Simulation summary

amorphous indium zinc oxide with an atomic In:Zn ratio of 2:1, In atom (bonded to 6 O at 2.14 to 2.28 Å) (the lower in coupling of 2 such), defect-free, quenched sample 6
functional: LAK on r2SCAN geometries
remark: such values missed their lab check, which had only other elements; a learned potential made the glass
¹¹⁵In C_Q: -133 MHz

amorphous phase of In-Ga-Zn-O with 4:1:1 cation stoichiometry, In atom (bonded to 6 O at 2.13 to 2.24 Å), defect-free, quenched sample 6
functional: LAK on r2SCAN geometries
remark: such values missed their lab check, which had only other elements; a learned potential made the glass
¹¹⁵In C_Q: 166 MHz

amorphous phase of In-Ga-Zn-O with 2:3:1 cation stoichiometry, In atom (with a share of the trapped electrons; neighbours O at 2.17, 2.27, 2.27 and 2.40 Å; H at 1.91 Å; nearest metal Ga at 2.82 Å; 1.77 Å from the defect) at an O vacancy holding one H (charge -1; as H on metal; the missing O was bonded to 1 In, 1 Ga and 1 Zn; nearest metals In at 1.8 Å, Zn at 2.1 Å, Ga at 2.3 Å, In at 3.2 Å and In at 3.3 Å)
functional: r²SCAN
remark: such values missed their lab check, which had only other elements; a learned potential made the glass; it may ionize in a larger cell; metals trap two of the electrons, and in HSE06 such forms are almost never as stable as charge +1; includes a lasting rearrangement of the glass
¹¹⁵In C_Q: 279 MHz
asymmetry ηQ of the quadrupole coupling tensor: 0.30

amorphous phase of In-Ga-Zn-O with 3:1:1 cation stoichiometry, In atom (bonded to 6 O; to 5 O without the defect; 3.73 Å from the defect) at an O vacancy (charge 0; the missing O was bonded to 2 In and 2 Zn; nearest metals Zn at 1.5 Å, In at 1.9 Å, In at 2.3 Å, Zn at 2.3 Å and Zn at 3.5 Å)
functional: LAK on r2SCAN geometries
remark: such values missed their lab check, which had only other elements; a learned potential made the glass; it may ionize in a larger cell
¹¹⁵In C_Q: 292 MHz

amorphous indium gallium oxide with an atomic In:Ga ratio of 3:1, In atom (neighbours O at 2.09, 2.14, 2.21, 2.24 and 2.28 Å; H at 1.84 Å; nearest metal Ga at 3.09 Å; 1.84 Å from the defect) at an O vacancy holding two H (charge 0; as two H on metals; the missing O was bonded to 3 In and 1 Ga; nearest metals In at 2.1 Å, Ga at 2.2 Å, In at 2.3 Å, In at 2.4 Å and In at 3.3 Å)
functional: LAK on r2SCAN geometries
remark: such values missed their lab check, which had only other elements; a learned potential made the glass
¹¹⁵In C_Q: -138 MHz
asymmetry ηQ of the quadrupole coupling tensor: 0.39

amorphous In-Ga oxide (In:Ga = 1:1), In atom (bonded to 5 O; 3.87 Å from the defect) at an O vacancy holding one H (charge -1; as H on metal; the missing O was bonded to 2 In and 1 Ga; nearest metals Ga at 1.5 Å, In at 1.8 Å, In at 2.3 Å, Ga at 3.0 Å and Ga at 3.3 Å)
functional: LAK on r2SCAN geometries
remark: such values missed their lab check, which had only other elements; a learned potential made the glass; it may ionize in a larger cell; metals trap two of the electrons, and in HSE06 such forms are almost never as stable as charge +1
¹¹⁵In C_Q: 291 MHz

amorphous indium zinc oxide with an atomic In:Zn ratio of 1:1, In atom (bonded to 5 O; 3.60 Å from the defect) at interstitial H (charge -1; as H on metal; nearest metals Zn at 1.6 Å, In at 2.0 Å, In at 2.7 Å, Zn at 2.7 Å and Zn at 2.8 Å)
functional: LAK on r2SCAN geometries
remark: such values missed their lab check, which had only other elements; a learned potential made the glass; usually not the lowest form at this charge; includes a lasting rearrangement of the glass
¹¹⁵In C_Q: -212 MHz

amorphous indium zinc oxide with an atomic In:Zn ratio of 5:1, In atom (bonded to 4 O; to 5 O without the defect; 2.77 Å from the defect) at an O vacancy (charge +2; the missing O was bonded to 3 In; nearest metals In at 2.3 Å, In at 2.5 Å, In at 2.8 Å, In at 3.2 Å and In at 3.2 Å)
functional: HSE06 on r2SCAN geometries
remark: such values missed their lab check, which had only other elements; a learned potential made the glass
¹¹⁵In C_Q: 328 MHz

amorphous phase of In-Ga-Zn-O with 10:1:1 cation stoichiometry, In atom (bonded to 5 O; 3.09 Å from the defect) at an O vacancy holding one H (charge -1; as H on metal; the missing O was bonded to 2 In and 1 Ga; nearest metals In at 1.6 Å, In at 2.1 Å, Ga at 2.4 Å, Zn at 3.6 Å and In at 3.9 Å)
functional: LAK on r2SCAN geometries
remark: such values missed their lab check, which had only other elements; a learned potential made the glass; it may ionize in a larger cell; metals trap two of the electrons, and in HSE06 such forms are almost never as stable as charge +1
¹¹⁵In C_Q: -261 MHz

amorphous In-Zn oxide (In:Zn = 1:3), In atom (bonded to 6 O; 3.56 Å from the defect) at an O vacancy (charge +2; the missing O was bonded to 2 In and 2 Zn; nearest metals In at 2.4 Å, In at 2.5 Å, Zn at 2.5 Å, Zn at 2.9 Å and Zn at 2.9 Å)
functional: r²SCAN
remark: such values missed their lab check, which had only other elements; a learned potential made the glass
¹¹⁵In C_Q: -288 MHz
asymmetry ηQ of the quadrupole coupling tensor: 0.56

amorphous indium gallium oxide with an atomic In:Ga ratio of 1:5, In atom (with a share of the trapped electrons; neighbours O at 2.12, 2.13, 2.13 and 2.51 Å; nearest metal Ga at 2.53 Å; 3.01 Å from the defect) at interstitial H (charge -1; as a hydroxyl; nearest metals Ga at 2.2 Å, Ga at 2.4 Å, In at 2.7 Å, In at 3.0 Å and Ga at 3.2 Å)
functional: LAK on r2SCAN geometries
remark: such values missed their lab check, which had only other elements; a learned potential made the glass; metals trap two of the electrons, and in HSE06 such forms are almost never as stable as charge +1; includes a lasting rearrangement of the glass
¹¹⁵In C_Q: -301 MHz
asymmetry ηQ of the quadrupole coupling tensor: 0.24

non-crystalline InGaZnO4 formed by cooling at 270 kelvin per picosecond, In atom (bonded to 6 O; 3.20 Å from the defect) at an O vacancy with one H 4.0 Å away (charge +1; as H on metal; the missing O was bonded to 1 In and 2 Zn; the metals nearest to the vacant site are Zn at 1.8 Å, In at 2.2 Å, Zn at 2.3 Å, In at 2.8 Å and Ga at 3.1 Å)
functional: r²SCAN
remark: such values missed their lab check, which had only other elements; a learned potential made the glass; includes a lasting rearrangement of the glass
¹¹⁵In C_Q: -111 MHz
asymmetry ηQ of the quadrupole coupling tensor: 0.79

amorphous phase of In-Ga-Zn-O with 5:1:6 cation stoichiometry, In atom (bonded to 6 O; 2.72 Å from the defect) at interstitial H (charge -1; as a hydroxyl; nearest metals Zn at 2.4 Å, Zn at 2.4 Å, Zn at 2.4 Å, Ga at 2.6 Å and In at 2.7 Å)
functional: LAK on r2SCAN geometries
remark: such values missed their lab check, which had only other elements; a learned potential made the glass; it may ionize in a larger cell; metals trap two of the electrons, and in HSE06 such forms are almost never as stable as charge +1; includes a lasting rearrangement of the glass; the sign means little, as η is near 1
¹¹⁵In C_Q: -165 MHz

amorphous phase of In-Ga-Zn-O with 1:4:1 cation stoichiometry, In atom (bonded to 6 O; 3.88 Å from the defect) at an O vacancy holding one H (charge -1; as H on metal; the missing O was bonded to 3 Ga; nearest metals Ga at 1.7 Å, Ga at 1.7 Å, Ga at 1.7 Å, Ga at 3.5 Å and Ga at 3.7 Å)
functional: HSE06 on r2SCAN geometries
remark: such values missed their lab check, which had only other elements; a learned potential made the glass; metals trap two of the electrons, and in HSE06 such forms are almost never as stable as charge +1
¹¹⁵In C_Q: 138 MHz

amorphous phase of In-Ga-Zn-O with 2:1:3 cation stoichiometry, In atom (with a share of the trapped electrons; neighbours O at 2.12, 2.14, 2.14 and 2.25 Å; nearest metal In at 3.18 Å; 2.01 Å from the defect) at an O vacancy (charge 0; the missing O was bonded to 3 In; nearest metals In at 1.9 Å, In at 2.0 Å, In at 2.6 Å, Ga at 2.7 Å and Ga at 3.2 Å)
functional: HSE06 on r2SCAN geometries
remark: such values missed their lab check, which had only other elements; a learned potential made the glass; the sign means little, as η is near 1
¹¹⁵In C_Q: 82 MHz
asymmetry ηQ of the quadrupole coupling tensor: 0.82

amorphous phase of In-Ga-Zn-O with 1:2:1 cation stoichiometry, In atom (bonded to 6 O at 2.10 to 2.41 Å), defect-free, quenched sample 5
functional: LAK on r2SCAN geometries
remark: such values missed their lab check, which had only other elements; a learned potential made the glass
¹¹⁵In C_Q: -233 MHz

amorphous phase of In-Ga-Zn-O with 3:2:1 cation stoichiometry, In atom (bonded to 5 O; 3.21 Å from the defect) at an O vacancy holding one H (charge +1; as H on metal; the missing O was bonded to 3 In; nearest metals In at 2.0 Å, In at 2.5 Å, In at 3.2 Å, In at 3.3 Å and Ga at 3.5 Å)
functional: LAK on r2SCAN geometries
remark: such values missed their lab check, which had only other elements; a learned potential made the glass
¹¹⁵In C_Q: 424 MHz

amorphous indium gallium oxide with an atomic In:Ga ratio of 2:1, In atom (bonded to 5 O; to 6 O without the defect; 2.64 Å from the defect) at an O vacancy (charge 0; the missing O was bonded to 2 In and 1 Ga; nearest metals Ga at 1.6 Å, In at 1.9 Å, In at 2.6 Å, Ga at 3.1 Å and In at 3.6 Å)
functional: LAK on r2SCAN geometries
remark: such values missed their lab check, which had only other elements; a learned potential made the glass
¹¹⁵In C_Q: 241 MHz

amorphous phase of In-Ga-Zn-O with 2:1:2 cation stoichiometry, In atom (bonded to 6 O at 2.04 to 2.33 Å), defect-free, quenched sample 5
functional: r2SCAN with semicore states
remark: such values missed their lab check, which had only other elements; a learned potential made the glass
¹¹⁵In C_Q: 183 MHz

amorphous phase of In-Ga-Zn-O with 1:3:6 cation stoichiometry, In atom (bonded to 6 O; 3.45 Å from the defect) at an O vacancy (charge +2; the missing O was bonded to 1 Ga and 3 Zn; nearest metals Zn at 2.0 Å, Zn at 2.0 Å, Ga at 2.2 Å, Zn at 2.8 Å and Ga at 3.0 Å)
functional: r²SCAN
remark: such values missed their lab check, which had only other elements; a learned potential made the glass; includes a lasting rearrangement of the glass
¹¹⁵In C_Q: 234 MHz
asymmetry ηQ of the quadrupole coupling tensor: 0.31

amorphous indium gallium oxide with an atomic In:Ga ratio of 1:2, In atom (bonded to 6 O; 3.87 Å from the defect) at an O vacancy (charge +2; the missing O was bonded to 3 In and 1 Ga; nearest metals Ga at 2.3 Å, In at 2.3 Å, In at 2.4 Å, In at 2.7 Å and Ga at 2.9 Å)
functional: HSE06 on r2SCAN geometries
remark: such values missed their lab check, which had only other elements; a learned potential made the glass
¹¹⁵In C_Q: -222 MHz

am-In2O3, In atom (bonded to 5 O; 3.44 Å from the defect) at interstitial H (charge +1; as a hydroxyl; nearest metals In at 2.4 Å, In at 2.6 Å, In at 2.7 Å, In at 2.9 Å and In at 3.0 Å)
functional: HSE06 on r2SCAN geometries
remark: such values missed their lab check, which had only other elements; a learned potential made the glass
¹¹⁵In C_Q: 240 MHz

amorphous In-Ga-Zn oxide (In:Ga:Zn = 2:1:1), In atom (bonded to 6 O at 2.11 to 2.25 Å), defect-free, quenched sample 8
functional: r2SCAN with semicore states
remark: such values missed their lab check, which had only other elements; a learned potential made the glass
¹¹⁵In C_Q: -100 MHz

amorphous indium zinc oxide with an atomic In:Zn ratio of 1:2, In atom (bonded to 5 O; to 6 O without the defect; 2.27 Å from the defect) at an O vacancy (charge 0; the missing O was bonded to 2 In and 2 Zn; nearest metals Zn at 1.5 Å, Zn at 1.6 Å, In at 2.3 Å, In at 2.6 Å and Zn at 2.9 Å)
functional: HSE06 on r2SCAN geometries
remark: such values missed their lab check, which had only other elements; a learned potential made the glass
¹¹⁵In C_Q: -146 MHz

amorphous phase of In-Ga-Zn-O with 3:1:2 cation stoichiometry, In atom (bonded to 5 O; to 6 O without the defect; 2.65 Å from the defect) at interstitial H (charge +1; as a hydroxyl; nearest metals Ga at 2.3 Å, In at 2.7 Å, In at 2.7 Å, In at 2.9 Å and In at 2.9 Å)
functional: HSE06 on r2SCAN geometries
remark: such values missed their lab check, which had only other elements; a learned potential made the glass; includes a lasting rearrangement of the glass
¹¹⁵In C_Q: 304 MHz